Computed values

Ga3CuAs2Se2 (space group P-4m2) by SCAN+rVV10 -> calculated E_gap (HOMO-LUMO) 0.124 eV
K2TlAgH4 (space group Imm2) by HSE06 -> calculated Eg 2.22 eV
Al4CdP4Se (space group R3m), neutral phosphorus monovacancy (V(P)) (site 3 of 4), 40 atoms per supercell by HSE06 -> calculated E_gap (HOMO-LUMO) 0.000 eV
TiMn2Se4(010) slab (space group Cm), 3.5 Å slab by HISS -> net spin moment 1.43 Bohr magnetons per atom
Ru4VZr5(110) slab (space group P4/mmm), 9.1 Å slab by r²SCAN (remark: doubtful) -> net spin moment 0.03 Bohr magnetons per atom
Ru2RhAl3 (space group P4/mmm), (110) surface, 8.4 Å film by WC (remark: doubtful: it includes the strain energy of another functional's geometry) -> surface energy σ 2.56 J m-2
PtSnS3Te (space group P3m1), phosphorus-for-sulfur substitution (P(S)) (site 2 of 3), 1-in-12 replacement by mBEEF -> electronic DOS in a window of about ±0.4 eV centered on the Fermi energy 0.293 states/eV per atom
copper selenophosphate (space group Pmn21) by vdW-DF -> calculated E_gap (HOMO-LUMO) 0.244 eV
ZnNi3Si2 (space group P6/mmm), cobalt-for-nickel substitution (Co(Ni)), 1-in-18 replacement by r²SCAN -> electronic DOS in a window of about ±0.4 eV centered on the Fermi energy 0.405 states/eV per atom
CrB-type HfAl (space group Cmcm), (110) surface, 9.3 Å film by vdW-DF-cx -> electronic DOS in a window of about ±0.2 eV centered on the Fermi energy 0.944 states/eV per atom
InZnPt, (110) thin film, thickness ≈ 11 Å, Ga substituted for the outermost In by MS0 (remark: doubtful: the k-mesh, or the interpolation on it, may be too coarse) -> work function 4.42 eV
scandium niobate (space group Pnc2), tantalum-for-niobium substitution (Ta(Nb)), 1-in-8 replacement by HSE06 (remark: doubtful: it includes the strain energy of another functional's geometry) -> ΔE_sub -0.53 eV
Sr3Si5 (space group P31m), neutral helium at an interstitial site (He(i)), 24-atom cell, chemical potentials of the pure elements by r²SCAN+SOC (remark: doubtful: it includes the strain energy of another functional's geometry) -> defect formation energy 0.39 eV
BeGeAs2 (space group I-42d) by WC -> hole conductivity effective mass (directional harmonic mean) 0.171 m₀
TiZr2HfN4(11-20) slab (space group P3m1), 6.2 Å slab by rev-vdW-DF2 -> calculated Eg 0.00 eV
AuNb4(001) slab (space group C2/m), 21.7 Å slab by HSE06 -> calculated Eg 0.00 eV